Task: estimate the B3LYP-D4/C-PCM result for the 1st TS for In-P cleavage with OH⁻(aq) as the etching species and the In(OH)₂(H₂O)-PH₂ cluster standing in for InP (3 further explicit waters, etchant at 1 mol/L, hydrolysis; at this point: In-O forms and In-P breaks).
Answer: interatomic distance r(In-P) for the bond to the departing group 3.635 Å, abs(ν_imag) 72 cm^-1, bond-forming In–O distance 2.200 Å and forming bond–leaving group bond angle 61 degrees

Q: What does r2SCAN on HSE06 geometries give for Ge on Si's site next to interstitial F in α-quartz SiO2 (P3221) (charge 0, spin 1/2, about C1 symmetry, nucleus: O with 2 Si at 1.60 to 1.63 Å, 2.45 Å from the atom with the most spin) (remark: HSE06, which gave the structure, may spread the hole too far; in a test radical the isotropic part was over 25% off the all-electron value)?
A: The Fermi contact hyperfine coupling a_iso of ¹⁷O is -2.36 MHz and the anisotropic ¹⁷O hyperfine coupling constant b (A∥ = a + 2b) is -9.28 MHz.

Q: What does binary-encounter-Bethe (BEB) theory on Hartree-Fock orbitals with an ωB97M-V threshold give for gaseous SnMe3(NMe2) (name: (dimethylamido)trimethyltin) (remark: not checked against measurements)?
A: The Maxwellian electron-impact ionization rate coefficient at Te = 2 eV is 7.5e-16 m³/s, the Maxwellian electron-impact ionization rate coefficient at Te = 3 eV is 4.9e-15 m³/s, the Maxwellian electron-impact ionization rate coefficient at Te = 5 eV is 2.9e-14 m³/s and the Maxwellian electron-impact ionization rate coefficient at Te = 10 eV is 1.5e-13 m³/s.

Q: What does r2SCAN give for a Zn atom (neighbours O at 1.96, 2.00, 2.00 and 2.02 Å; H at 1.76 Å; nearest metal Zn at 2.88 Å; 1.76 Å from the defect) at an O vacancy holding two H (charge +1; as two H on metals; the missing O was bonded to 2 In and 2 Zn; nearest metals Zn at 1.9 Å, In at 2.1 Å, In at 2.3 Å, Zn at 3.0 Å and Zn at 3.4 Å) in amorphous In-Zn oxide (In:Zn = 1:2) (remark: a learned potential made the glass; the isotropic part lacks core polarization; this form is never the stable one in HSE06)?
A: The isotropic value of the ⁶⁷Zn hyperfine A tensor is -35.5 MHz, the principal ⁶⁷Zn hyperfine coupling constant of smallest magnitude is -18.4 MHz, the ⁶⁷Zn hyperfine coupling Ayy (intermediate-magnitude principal value) is -38.1 MHz and the ⁶⁷Zn hyperfine coupling Azz (largest-magnitude principal value) is -50.0 MHz.

Q: What does r2SCAN+rVV10 give for one Kr atom on free-standing graphene with a six-atom hole (one ring) whose 6 rim atoms each carry one H (at the transition state for permeation) (remark: within the noise)?
A: The imaginary frequency along the reaction coordinate with the sheet fixed is 92 cm^-1.

Task: estimate the PBE0-D3(BJ)/SMD//B3LYP-D4 with no outer waters and a literature proton hydration energy result for the aqueous half-reaction [RuO3(OH)(H2O)] + e⁻ ⇌ [RuO3(OH)(H2O)]⁻ (remark: the same calculation in ωB97M-V/SMD missed its lab check; the method's mean absolute error on like measurements is 0.38 V).
Answer: standard half-cell reduction potential versus SHE 1.24 V

Task: estimate the B3LYP-D4/C-PCM with no outer waters result for the water-solvated [MoO₂(C₆H₅O₂)₂] complex (distorted octahedral, singlet, ligand bound by 2 phenolic O and 2 phenolic OH, protonated at coordinated phenolic O ×2; ligand, in any protonation state: catecholate).
Answer: bond length from Mo to the ligand's phenolic O 1.944 Å, bond length from Mo to the ligand's phenolic OH 2.391 Å and Mo–oxo bond length 1.703 Å

Task: estimate the HSE06 + one-dimensional multiphonon theory result for a vacancy of Ga in InGaZnO4 (P2/m) (with its cations ordered, net spin 1 μB at charge -2 and 0 μB at charge -3) (remark: one charge is never the lowest (negative U); the same atoms are lower as another defect; the carrier changes its orbital on the way; from an extrapolated curve; other routes probably dominate; such values missed their lab check badly, and real capture can be far faster).
Answer: hole capture cross section by direct multiphonon emission at 300 K for the defect in charge state -3 2.6e-16 cm², hole capture cross section by direct multiphonon emission at 150 K for the defect in charge state -3 2.1e-16 cm², hole capture cross section by direct multiphonon emission at 450 K for the defect in charge state -3 3.8e-16 cm², direct multiphonon hole capture coefficient at 300 K for the defect in charge state -3 2.1e-09 cm³/s and Ea(σp) near 300 K, q = -3 before capture 0.02 eV

Q: What does ωB97M-V//r2SCAN+rVV10 give for the reaction InI* + 2 F* → In vacancy + InF2I(g) at a top In atom (originally bonded to 6 F) on InF₃(011̄2) slab (A = 1.17 nm² per surface cell) (remark: not checked against measurements)?
A: The ΔE_des of the etch product is 4.42 eV.

Q: What does optB86b-vdW on r2SCAN geometries give for Siᵢ migration in titanium nitride (Ti₂N) (P4₂/mnm, no. 136) (remark: not checked against measurements; a lower, disordered structure isn't counted)?
A: The energy barrier for migration parallel to [001] is 0.18 eV, the migration barrier in all three dimensions is 2.43 eV, the E_sol of Si at the highest saddle point (μ_Si = E_bulk) is 3.10 eV, the energy cost of the true interstitial over the most stable form, where it replaces a host atom on its site is 0.00 eV and the Em for the direct interstitial mechanism, solute never residing on a host site is 0.18 eV.

Q: What does scalar-relativistic ωB97M-V give for the Mn + Sb system (two neutral atoms in free space) (collision: head-on, energy: CM frame, electronic state: lowest found) (remark: not checked against measurements)?
A: The minimum interatomic separation R_min in a collision at 1 eV is 2.057 Å, the minimum interatomic separation R_min in a collision at 3 eV is 1.903 Å, the minimum interatomic separation R_min in a collision at 10 eV is 1.666 Å, the minimum interatomic separation R_min in a collision at 30 eV is 1.409 Å, the minimum interatomic separation R_min in a collision at 100 eV is 1.120 Å and the minimum interatomic separation R_min in a collision at 300 eV is 0.859 Å.

Q: What does ωB97M-V//ωB97X-D3(BJ) give for gaseous Sn(O)Me (name: methyloxotin) (remark: not checked against measurements; spin-contaminated)?
A: The ionisation energy (vertical) is 8.87 eV.

Task: estimate the harmonic transition-state theory on rev-vdW-DF2 result for the reaction Si3H8* → SiH3SiH2* + SiH3* on Mo/Si-terminated tetragonal MoSi2(110) (remark: this method missed its lab check on barriers; an adsorbate has partly split; it probably has a faster way to split).
Answer: log10 of the forward rate constant in s⁻¹ at 200 °C 11.4, log10 of the forward rate constant in s⁻¹ at 300 °C 11.5, log10 of the forward rate constant in s⁻¹ at 400 °C 11.7 and common logarithm of the rate constant of the back reaction in s⁻¹ per site, at 300 °C and unit coverages 11.2

Task: estimate the optB88-vdW//r2SCAN+rVV10 result for the reaction Ru(tmm)(CO)3 → Ru(tmm)(CO)2* + CO* (Ru(tmm)(CO)3 = tricarbonyl(trimethylenemethane)ruthenium) at a full inhibitor layer of aniline (bound by aniline → C6H6N* + ½ H2; 2.6 per nm²) on clean Mo(110) surface (slab cell with a surface area of 1.54 nm²) (remark: not checked against measurements; from a constrained structure, not a true saddle; the inhibitors move aside, over an unknown barrier; the top may be a constrained point on the way into the layer).
Answer: transition-state energy referenced to the reactants at infinite separation 0.86 eV, Ea from the adsorbed state 1.47 eV and transition-state energy difference between the inhibited and uninhibited surfaces (inhibited − uninhibited, each at its best site) 5.36 eV

Task: estimate the r2SCAN result for the nitrogen-on-oxygen substitutional defect in amorphous indium-gallium-zinc oxide (In:Ga:Zn molar ratio of 3:2:1) (O site originally coordinated by Ga (2.00 Å) and three In (2.15, 2.17 and 2.23 Å)) (remark: a learned potential made the glass; not checked against measurements, and a related check on crystals missed; one site in one model).
Answer: ΔE for filling V_O with ½N₂ (q = 0 → -1, EF = E_CBM, negative if favorable) 0.58 eV and ΔE for filling V_O with ½N₂ (q = +2 → -1, EF = E_CBM, negative if favorable) 1.77 eV

Q: What does scalar-relativistic r2SCAN give for an isolated pair of neutral Al and S atoms (lowest electronic state found, classical scattering by the repulsive part of the potential, Al striking S at rest, by laboratory energy) (remark: not checked against measurements)?
A: The nuclear stopping cross section at 184 eV is 261 eV Å², the nuclear stopping cross section at 552 eV is 413 eV Å², the nuclear stopping cross section at 1842 eV is 637 eV Å² and the nuclear stopping cross section at 5525 eV is 767 eV Å².

Task: estimate the B2GP-PLYP-D3(BJ)//ωB97X-D3(BJ) result for the gas-phase DEA reaction SiHFI₂ + e⁻ → SiHFI⁻ + I (remark: not checked against measurements).
Answer: 0 K thermochemical threshold energy 0.86 eV

Q: What does r2SCAN give for Pd_Zn in wurtzite ZnO (P6₃mc, no. 186) (M_tot = 2 μ_B at q = 0, M_tot = 1 μ_B at q = -1) (remark: one charge would lose its carrier to a band; this method missed its lab check)?
A: The E(0/−) - E_VBM is 1.58 eV and the E_CBM - E(0/−) is -0.32 eV.

Q: What does PBE0-D3(BJ) give for gaseous AlMe2Cl(OH2)?
A: The shortest Al-C bond length (center to ligand) is 1.947 Å, the maximum centre–ligand Al–C bond distance is 1.957 Å, the Al-Cl bond length (central atom to ligand) is 2.173 Å, the Al-O bond length (central atom to ligand) is 2.018 Å, the q(Al) of the central atom, IAO is 1.10 e and the q(Al) of the central atom from Bader analysis is 2.37 e.

Q: What does r2SCAN on r2SCAN+rVV10 geometries give for a free-standing cubic (P4̄3m) HfO₂(111) slab with 4 cation layers (unpassivated, symmetry enforced) (remark: not checked against measurements)?
A: The parent-crystal ΔE vs. bulk monoclinic (P21/c) is 176.4 meV per cation.

Q: What does DD-RSH-CAM give for Zr on Ge's site in cristobalite-like GeSe2 (I-42d) (remark: less sure for a partly filled d or f shell; a charge may not be stable)?
A: The E(2+/0) - E_VBM is 0.15 eV and the E_CBM - E(2+/0) is 2.72 eV.

Task: estimate the TASK result for a regular arsenic-arsenic bond near the interface of Al₂O₃ with the arsenic-terminated (001) face of In₀.₅Ga₀.₅As (1.2 Å into the In0.5Ga0.5As from interface 1, the upper As-terminated (001) face of In0.5Ga0.5As against Al2O3, at a site bonded to 1 As + 1 Ga + 1 In) (remark: one site in one model; shallow levels aren't counted).
Answer: equilibrium defect charge state across the full band gap of In₀.₅Ga₀.₅As 0.00 e

Task: estimate the PBEsol result for polar orthorhombic (space group No. 29) Hf₀.₅Zr₀.₅O₂ co-substituted with Al (6.25% of cation sites) and Ge (3.12% of cation sites) plus compensating O-site vacancies (1.56% of O sites) (σ = 0, one Zr₁₅Hf₁₄Al₂GeO₆₃ SQS supercell, coherent polarization reversal with polar/spacer layer exchange) (remark: not checked against measurements).
Answer: energy barrier to polarisation reversal, ΔEb 30.6 meV per formula unit, energy of the polarization-reversed state with respect to the starting state, for a fixed dopant arrangement 19.8 meV per formula unit and Psp (half the switching charge along c) 38.5 μC cm⁻²

Q: What does r2SCAN-D4//ωB97X-D3(BJ) give for the gas-phase dissociative ionization e⁻ + SiH2(NHtBu)2 → SiH2(NHtBu)⁺ + NHtBu + 2 e⁻ (remark: not checked against measurements)?
A: The 0 K thermochemical threshold energy is 10.27 eV.

Q: What does RPBE on r2SCAN+rVV10 geometries give for single Ir atom on Se-deficient freestanding monolayer 1T-HfSe₂, one Se atom removed from the top surface (remark: the same calculation in r2SCAN+rVV10 missed its lab check)?
A: The E_sheet + E_free atom − E_sheet+atom at the most stable site is 6.33 eV and the most favorable site energy, adatom on the perfect sheet as reference is -2.02 eV.

Q: What does r2SCAN+rVV10 give for Si-doped tetragonal Hf₀.₅Zr₀.₅O₂ (P42/nmc) with 3.12% of the cation sites substituted (relaxed lattice parameters and positions (zero stress), one Zr₁₆Hf₁₅SiO₆₄ SQS, no configurational averaging)?
A: The average volume per cation is 33.15 Å3.

Task: estimate the HSE06 on r2SCAN geometries result for an O atom (bonded to 4 Zn; 3.38 Å from the defect) at an O vacancy (charge 0; the missing O was bonded to 4 Zn; nearest metals Zn at 1.6 Å, Zn at 1.7 Å, Zn at 1.7 Å, Zn at 1.9 Å and Zn at 3.7 Å) in amorphous Ga-Zn-O with Ga:Zn = 1:5 (remark: such values missed their lab check; a learned potential made the glass; the sign means little, as η is near 1).
Answer: nuclear quadrupole coupling constant C_Q of ¹⁷O -1.92 MHz

Task: estimate the RPBE on r2SCAN geometries result for slip by 1/3[1-100] on (0001) in Os (P63/mmc) (under 3% compressive strain along the plane's normal, counting the work against that constant stress) (remark: not checked against measurements).
Answer: unstable stacking fault energy γ_usf with relaxation only normal to the slip plane 1566 mJ/m² and γ-surface energy at the full slip vector, atoms relaxed only perpendicular to the slip plane 950 mJ/m²

Q: What does HISS give for Hᵢ in zinc-blende SiGe (atomically ordered alloy, net magnetization 1 μB/cell (q = 0), 0 μB/cell (q = -1)) (remark: one charge is never the lowest (negative U); such barriers missed their lab check, and real ones can be far lower)?
A: The electron capture barrier from Marcus theory (initial charge state 0) is 0.66 eV.

Q: What does r2SCAN+rVV10//rev-vdW-DF2 give for the reaction RhF6* + B* → RhF5* + BF* on Rh(111) (remark: the same calculation in rev-vdW-DF2 missed its lab check; the energy of spin polarization is rev-vdW-DF2's; the slab's lower magnetic state isn't used)?
A: The activation energy Ea (reference: reactants adsorbed separately) is 0.47 eV.

Q: What does r2SCAN+rVV10 give for wurtzite AlN with Zn on 16.7% of the cation sites and Si on 16.7% of the cation sites ((0001) film at -3% biaxial strain, one quasi-random Al32Zn8Si8N48 cell) (remark: not checked against measurements)?
A: The stiffened longitudinal acoustic velocity along c is 10.93 km s⁻¹.

Task: estimate the rev-vdW-DF2 on r2SCAN+rVV10 geometries result for single Rh atom on freestanding monolayer 1H-WS₂ with a V_W defect (remark: not checked against measurements; a trap on the path costs more to leave; leaving the opening costs more).
Answer: penetration barrier through the sheet from the landing site 0.03 eV